Computed values

crystal	space group	case	experimental value	method	remark	surface energy per unit area [J/m²]
(111)-oriented PdSe2 surface	Pa-3	11.0 Å thick layer	-	GGA-PBE	-	0.59
Mo	Im-3m	(111) surface, 4.5 Å film	Mo (bcc, Im-3m): mean surface energy = 2.2 J/m²	BLYP	-	2.39
(11-20)-oriented GeSiCSn surface	R3m	5.6 Å thick layer	-	PET-OMAD-S (machine-learned potential)	-	1.23
Heusler Ni2MnSn	Fm-3m	(110) surface, 8.6 Å film	-	GGA-PBE	-	1.22
zinc-blende GaN	F-43m	(110) surface, 11.3 Å film	-	PET-OMat-S (machine-learned potential)	-	1.74
Ga3AlN4	Cm	(010) surface, 4.8 Å film	-	WC	doubtful: it includes the strain energy of another functional's geometry	2.14
(10-10)-oriented Al6SbAs5 surface	P31m	18.3 Å thick layer	-	GGA-PBEsol	-	0.71
(11-20)-oriented CaCdAsBr surface	P-6m2	4.8 Å thick layer	-	PBE+D3(BJ)	-	0.21
TiTaMo2	Imm2	(010) surface, 4.4 Å film	-	GGA-PBEsol	-	2.71
CuPt-ordered GaAlAs2	R3m	(11-20) surface, 6.0 Å film	-	GGA-PBE	doubtful: it includes the strain energy of another functional's geometry	0.67
(10-10)-oriented TlIn surface	R-3m	6.0 Å thick layer	-	PET-MAD-S 1.6 (machine-learned potential)	-	0.33
CuAl5	Cmmm	(100) surface, 3.9 Å film	-	LDA	doubtful: it includes the strain energy of another functional's geometry	1.35